{"formula": "Sc2SiS", "sg": "Cmcm", "case": "Ge substituting for Si, 1 in 8", "xc": "HSE06", "density of states within about 0.4 eV of the Fermi energy [states/eV per atom]": 0.388}
{"formula": "NiSi", "sg": "No. 59", "xc": "TM", "density of states within about 0.4 eV of the Fermi energy [states/eV per atom]": 0.270}
{"formula": "Ti2GaC MAX phase", "sg": "No. 194", "xc": "HSE06", "density of states within about 0.4 eV of the Fermi energy [states/eV per atom]": 0.270}
{"formula": "Zr8CO3", "sg": "No. 12", "xc": "HSE06", "density of states within about 0.4 eV of the Fermi energy [states/eV per atom]": 0.441}
{"formula": "Co2Pt4AuCu", "sg": "No. 99", "case": "Fe replacing Co (site 2 of 2), 25% Fe doping", "xc": "r²SCAN", "density of states within about 0.4 eV of the Fermi energy [states/eV per atom]": 0.660, "spin polarization near the Fermi level [%]": -36.22, "net magnetic moment of the simulation cell (spin only) [μ_B]": 11.62, "largest local spin magnetic moment μ_spin [μ_B]": 3.345}
{"formula": "MgIn2VO6", "sg": "R3", "case": "neutral V vacancy, 40-atom cell", "xc": "HSE06", "density of states within about 0.4 eV of the Fermi energy [states/eV per atom]": 0.089, "spin polarization near the Fermi level [%]": -89.18, "net magnetic moment of the simulation cell (spin only) [μ_B]": 1, "largest local spin magnetic moment μ_spin [μ_B]": 0.282}
{"formula": "Rh5Pt2", "sg": "I4/mmm", "xc": "HSE06", "density of states within about 0.4 eV of the Fermi energy [states/eV per atom]": 0.982}
{"formula": "W", "sg": "No. 223", "case": "Na substitutional (14-fold site), 1 of 32 replaced", "xc": "PBEsol", "density of states within about 0.4 eV of the Fermi energy [states/eV per atom]": 0.479}
{"formula": "Hf5CN4", "sg": "No. 139", "xc": "PBEsol", "remark": "doubtful", "density of states within about 0.4 eV of the Fermi energy [states/eV per atom]": 0.252}
{"formula": "NbW8", "sg": "No. 139", "xc": "r²SCAN", "density of states within about 0.4 eV of the Fermi energy [states/eV per atom]": 0.380}
{"formula": "SnGe5", "sg": "No. 164", "case": "neutral Sn vacancy defect, 36 atoms/cell", "xc": "r²SCAN", "density of states within about 0.4 eV of the Fermi energy [states/eV per atom]": 0.168}
{"formula": "Ta4NbW11Ge4Si28", "sg": "No. 107", "xc": "r²SCAN", "density of states within about 0.4 eV of the Fermi energy [states/eV per atom]": 0.219}
{"formula": "CaIrNi", "sg": "C2/m", "case": "neutral Ir-on-Ni antisite, 36-atom cell", "xc": "HSE06", "density of states within about 0.4 eV of the Fermi energy [states/eV per atom]": 0.437}
{"formula": "MnIrCoAl", "sg": "No. 216", "xc": "PBEsol", "density of states within about 0.4 eV of the Fermi energy [states/eV per atom]": 0.598, "spin polarization near the Fermi level [%]": 79.85, "largest local spin magnetic moment μ_spin [μ_B]": 2.895}
{"formula": "Ge2Si7C3", "sg": "No. 8", "xc": "r2SCAN-L", "density of states within about 0.4 eV of the Fermi energy [states/eV per atom]": 0.097}
{"formula": "Sr2Al3Sn", "sg": "No. 166", "case": "Si replacing Al, 1 of 12 replaced", "xc": "PBEsol", "density of states within about 0.4 eV of the Fermi energy [states/eV per atom]": 0.416}